First-principles data

1. ZrHfBaON glass (17.1 at.% Zr, 13.3 at.% Hf, 11.2 at.% Ba, 30.9 at.% O and 27.4 at.% N): r2SCAN with HSE06's shift (remark: a learned potential made the glass) computed Tauc gap 3.14 eV, refractive index at 633 nm 2.348
2. SiON glass (35.8 at.% Si, 49.4 at.% O and 14.8 at.% N): a learned potential density 2.468 g/cm³, number density 74.20 atoms/nm³, mean coordination of the cations 3.997
3. aluminum hafnium scandium oxide glass (Al0.62Hf0.24Sc0.14O1.62): r2SCAN with HSE06's shift (remark: a learned potential made the glass) computed Tauc gap 5.74 eV, refractive index at 633 nm 1.867
4. amorphous Si40N31C29 at 2.470 g/cm³: r2SCAN+rVV10 (remark: a learned potential made the glass) Young's modulus 188 GPa, mean coordination 3.39, mean bond length 1.785 Å, formation energy -0.261 eV/atom, pressure -6.3 GPa
5. lanthanum hafnium aluminum oxide glass (La0.47Hf0.3Al0.23O1.65): r2SCAN with HSE06's shift (remark: a learned potential made the glass) computed Tauc gap 5.56 eV, refractive index at 633 nm 1.990
6. amorphous Si52N48 at 2.558 g/cm³: r2SCAN+rVV10 (remark: a learned potential made the glass) Young's modulus 184 GPa, mean coordination 3.49, mean bond length 1.870 Å, formation energy -0.782 eV/atom, pressure -4.9 GPa
7. AlSiBON glass (18.8 at.% Al, 16.3 at.% Si, 6.7 at.% B, 32.6 at.% O and 25.6 at.% N): r²SCAN (remark: a learned potential made the glass) static dielectric constant 7.56
8. Ti-doped TeO2 glass (13 cation % Ti): r2SCAN+rVV10 (remark: a learned potential made the glass) density 5.417 g/cm³, Young's modulus 47.8 GPa, mean coordination of the cations 4.32, mean bond length 1.961 Å, formation energy -1.37 eV/atom
9. IGZO glass (In:Ga:Zn = 44:40:16): r2SCAN+rVV10 (remark: a learned potential made the glass) density 6.080 g/cm³, Young's modulus 102 GPa, mean coordination of the cations 4.93, mean bond length 2.031 Å, formation energy -1.84 eV/atom
10. silicon strontium titanium oxide glass (Si0.7Sr0.15Ti0.15O1.85): r2SCAN with HSE06's shift (remark: a learned potential made the glass) computed Tauc gap 4.27 eV, refractive index at 633 nm 1.632
11. HfSiAlON glass (31 at.% Hf, 2.9 at.% Si, 2.2 at.% Al, 49.9 at.% O and 14.1 at.% N): r²SCAN (remark: a learned potential made the glass) static dielectric constant 20.0
12. amorphous 46SnO<sub>2</sub>-39.1ZnO-14.9Ga<sub>2</sub>O<sub>3</sub> (mol%): r2SCAN with HSE06's shift (remark: a learned potential made the glass) refractive index at 633 nm 2.030
13. S-Sb-Ge glass (33 at.% Sb and 32 at.% Ge, balance S): r2SCAN+rVV10 (remark: a learned potential made the glass) density 4.581 g/cm³, Young's modulus 32.1 GPa, mean coordination 2.99, mean bond length 2.531 Å, formation energy -0.0550 eV/atom
14. silicon strontium aluminum oxide glass (Si0.59Sr0.23Al0.18O1.68): r²SCAN (remark: a learned potential made the glass) static dielectric constant 6.50
15. silicon calcium oxide glass (Si0.6Ca0.4O1.6): r²SCAN (remark: a learned potential made the glass) static dielectric constant 8.24
16. Sb-Te-In glass (38 at.% Te and 18 at.% In, balance Sb): r2SCAN with HSE06's shift (remark: a learned potential made the glass; this method failed a lab check: Tauc gap, between like materials) computed Tauc gap 0.311 eV
17. Al-La-O glass (cation ratio Al:La = 55:45): r²SCAN (remark: a learned potential made the glass) static dielectric constant 16.3
18. GeTe3 glass: r2SCAN+rVV10 (remark: a learned potential made the glass) density 5.431 g/cm³, Young's modulus 20.5 GPa, mean coordination 2.58, mean bond length 2.703 Å, formation energy 0.0680 eV/atom
19. hafnium magnesium lanthanum oxide glass (Hf0.64Mg0.3La0.06O1.67): r2SCAN+rVV10 (remark: a learned potential made the glass) density 7.781 g/cm³, Young's modulus 134 GPa, mean coordination of the cations 5.86, mean bond length 2.112 Å, formation energy -3.54 eV/atom
20. amorphous Al38In26Sn24Zn12 oxide: r2SCAN with HSE06's shift (remark: a learned potential made the glass) refractive index at 633 nm 1.923
21. AlMgON glass (29.7 at.% Al, 19 at.% Mg, 27.2 at.% O and 24.1 at.% N): r2SCAN with HSE06's shift (remark: a learned potential made the glass) computed Tauc gap 3.45 eV, refractive index at 633 nm 1.893
22. amorphous Ge48Se45S7: r²SCAN (remark: a learned potential made the glass) static dielectric constant 22.8
23. silicon yttrium oxide glass (Si0.7Y0.3O1.85): r2SCAN+rVV10 (remark: a learned potential made the glass) density 3.259 g/cm³, Young's modulus 79.2 GPa, mean coordination of the cations 4.73, mean bond length 1.904 Å, formation energy -3.23 eV/atom
24. Si-doped SnO2 glass (21 cation % Si): r²SCAN (remark: a learned potential made the glass) static dielectric constant 12.5